Q: What does r2SCAN molecular dynamics give for a recoiling Al atom in AlN (aluminium nitride) (P63mc, No. 186) (hexagonal wurtzite lattice, struck atom bound to 4 nitrogen atoms, cell of 192 atoms at 0 K, knocked in the [-0.51 0.89 -0.38 -1] direction, 42° from heading straight for a bonded atom, initial line of flight missing the nitrogen atom 4.3 Å ahead by 0.5 Å) (remark: not checked against measurements; from the kinematics of one head-on collision with a free atom)?
A: The minimum incident Xe ion energy to transfer the threshold displacement energy (any surviving defect) is 86.8 eV and the minimum incident electron energy to transfer the threshold displacement energy (any surviving defect) is 426 keV.

Task: estimate the r2SCAN molecular dynamics result for a recoiling Si atom in Si (elemental silicon) (Fd-3m, No. 227) ([-0.6 1 -0.49] recoil in a 144-atom cell at 0 K, 4-fold Si coordination, launched 18° from the vector to a bonded neighbour, initial line of flight passing 0.7 Å from the Si atom 2.2 Å ahead) (remark: not checked against measurements; may be too low, as the damage wasn't relaxed; from the kinematics of one head-on collision with a free atom).
Answer: minimum incident Xe ion energy to transfer the threshold displacement energy (any surviving defect) 23.6 eV and minimum incident electron energy to transfer the threshold displacement energy (any surviving defect) 153 keV